Calculated properties

## La3Ag2 (No. 139)
DFT (r2SCAN) results
volume: 30 Å³ per atom

## Pt (No. 139)
DFT (r2SCAN) results
states at the Fermi level: 1.07 per eV per atom

## α-Eu2GeS4
DFT (r2SCAN) results
electron density of states mass: 0.54 m_e
effective density of conduction states at 300 K: 1e+19 per cm³
distance to the next conduction band of its spin: 0.12 eV
distance to the conduction bottom of the other spin: 0.26 eV
hole density of states mass: 33 m_e
effective density of valence states at 300 K: 4.8e+21 per cm³

## Ta5Nb2Fe (No. 55)
DFT (r2SCAN) results
states at Fermi level with spin-orbit coupling: 0.94 per eV per atom
cohesive energy with spin-orbit coupling: 6.84 eV/atom

## La2PdIn (No. 123)
DFT (r2SCAN) results
bulk modulus: 59 GPa

## RuRh2In4 (I4/mmm)
DFT (r2SCAN) results
elastic constant (C11): 221 GPa
elastic constant (C12): 99.8 GPa
elastic constant (C13): 119 GPa
elastic constant (C33): 189 GPa
elastic constant (C44): 83.0 GPa
elastic constant (C66): 74.4 GPa

## Cs3Y2I9 (P63/mmc)
r²SCAN+rVV10 results
remark: elastically unstable
elastic constant (C11): 24.4 GPa
elastic constant (C12): 8.9 GPa
elastic constant (C13): 5.8 GPa
elastic constant (C33): 22.5 GPa
elastic constant (C44): -1.9 GPa

## VPt7Ge2 (No. 139)
DFT (r2SCAN) results
bulk modulus: 213 GPa

## HfSi2 (No. 180)
DFT (r2SCAN) results
states at the Fermi level per eV per atom of its element (Hf 5d): 0.57
states at the Fermi level per eV per atom of its element (Si 3p): 0.16

## Rb3NaOs2O8 (No. 164)
DFT (r2SCAN) results
calculated least direct gap: 1.32 eV
calculated band gap with spin-orbit coupling: 1.12 eV

## C18H14N2O4 (P-1)
r²SCAN+rVV10 shifted to the HSE06 gap results
refractive index at 589 nm (at 52° from c): 1.52
refractive index at 589 nm (at 23° from a): 1.99
refractive index at 589 nm (at 31° from b): 2.15

## Y2Au3Al4Ge (No. 115)
DFT (r2SCAN) results
plasma frequency: 4.73 eV
rms Fermi velocity: 7.17 ×10⁵ m/s
resistivity times mean free path: 16.8 ×10⁻¹⁶ Ω m²
lowest plasma frequency: 3.18 eV
highest plasma frequency: 5.34 eV
resistivity times mean free path along best axis: 13.5 ×10⁻¹⁶ Ω m²

## CsNaZnH4 (P21/m)
DFT (r2SCAN) results
electron density of states mass: 0.89 m_e
effective density of conduction states at 300 K: 2.1e+19 per cm³
distance to the next conduction band: 0.27 eV
hole mass: 1.7 m_e
hole density of states mass: 6.2 m_e
effective density of valence states at 300 K: 3.9e+20 per cm³

## DyRh4B4 (P42/nmc)
DFT (r2SCAN) results
nearest neighbours (B–B): 1.80 Å
nearest neighbours (Rh–B): 2.19 Å
nearest neighbours (Dy–Rh): 2.94 Å

## CoAuS2 (No. 194)
r²SCAN shifted to the HSE06 gap results
calculated onset above band gap: 1.09 eV
onset of direct absorption at 10 per μm: 2.49 eV
direct absorption at 589 nm: 0.00 per μm
efficiency of an ideal solar cell 0.5 μm thick by direct absorption: 6.9 %

## MnFe4B2P (No. 140)
DFT (r2SCAN) results
resistivity times mean free path along worst axis: 13.1 ×10⁻¹⁶ Ω m²
spin polarisation of current: 36 %